Computed values

At the r2SCAN level, the (100) surface of HoAuPb (F-43m) (ending in half a plane of Au over HoPb) shows a vacuum work function of 3.66 eV.

According to HSE06, ordered Hf0.5Zr0.5O2(110) (Cmmm, no. 65) (terminated by O over Zr, from the bulk band edges) has an ionisation energy of 8.57 eV.

At the r2SCAN with HSE06 band edges level, O vacancy in Ba2PtZrO6 (Fm-3m) (in the growth that favours it most) (remark: further charges may be stable) shows a defect formation energy E^f for a mid-gap Fermi level of 1.79 eV.

At the r2SCAN level, ZnMg2O3(10-12) (P-3m1, no. 164) (terminated by ZnMg2O3 over ZnMg2O3) shows a surface energy per unit area of 1.00 J m⁻².

At the HSE06 level, Bi2GeSe4(0001) (R-3m, no. 166) (terminated by Se over Bi, from the bulk band edges) shows an ionisation energy of 5.68 eV.

At the r2SCAN with HSE06 band edges level, the point defect O_i in scheelite scandium orthovanadate shows a zero-phonon line (ZPL) for hole capture at q = -2 of 2.19 eV, an E_rel (h⁺ capture at q = -2) of 1.17 eV, a mean phonon energy of the q → q + 1 hole-capture transition with q = -2 of 40 meV, a lower bound to the Huang-Rhys S factor for hole capture at a centre in charge state -2 of 29.3, a classical hole capture barrier (q = -2) of 0.22 eV and a PL band maximum ħω_max for radiative capture of a VBM hole in charge state -2 of 1.02 eV.

According to r2SCAN+U, Y3VO8H3(10-1) (P21/m, no. 11) (terminated by Y over O3H2) has a surface energy per unit area of 0.89 J m⁻².

According to r2SCAN, RbLi6B2O6F(010) (Pnma, no. 62) (terminated by RbF over Li, from the bulk band edges) has an ionisation energy of 4.89 eV.

At the r2SCAN level, L10 ZnPd(101) (P4/mmm, no. 123) (terminated by ZnPd over ZnPd) shows a surface energy per unit area of 1.34 J m⁻².

According to r2SCAN with HSE06 band edges, S vacancy in Zn4SeS3 (P-43m) has a zero-phonon line energy E_ZPL for capture of an electron by the defect with charge +1 of 1.87 eV, a Franck–Condon shift for electron capture at charge +1 of 1.16 eV, an average phonon energy ⟨ħω⟩ for electron trapping at a defect of charge +1 of 16 meV, a lower bound on the electron–phonon coupling strength (Huang–Rhys S) for electron capture at defect charge +1 of 73.1, a classical ΔE_b for nonradiative electron capture at charge +1 of 0.11 eV and a luminescence band maximum for radiative capture of an electron by the defect with charge +1 of 0.71 eV.

At the HSE06 level, ZrSrSi2O7(30-2) (P21/c, no. 14) (terminated by SrZrSiO4 over O, from the bulk band edges) shows an ionisation energy of 7.55 eV.

According to r2SCAN, Hg2Rb(011) (Imma, no. 74) (terminated by Hg over Hg and Rb) has a mean in-plane tensile surface stress of 0.0 N/m.

According to r2SCAN, FeNbGe(011) (Amm2, no. 38) (terminated by half a plane of Fe over Ge) has a vacuum work function of 4.30 eV.

At the r2SCAN level, VTi3C4(201) (Cmmm, no. 65) (terminated by VTi3C4 over VTi3C4) shows a surface energy per unit area of 1.56 J m⁻².

According to HSE06, the point defect I_Se in 4H-gallium monoselenide (2a site at (0, 0, 0.36)) has an ε(0/+) − E_v of 1.39 eV, an E_c − ε(0/+) of 0.47 eV, an ε(-/0) − E_v of 1.43 eV and an E_c − ε(-/0) of 0.43 eV.

According to r2SCAN+rVV10 with HSE06 band edges, F vacancy in AgC6F5 (Cmcm) (site 8g at 0.24 0.16 0.25) (remark: further charges may be stable) has an ε(0/+) − E_v of 0.09 eV, an E_c − ε(0/+) of 3.91 eV, an ε(-/0) − E_v of 2.84 eV and an E_c − ε(-/0) of 1.15 eV.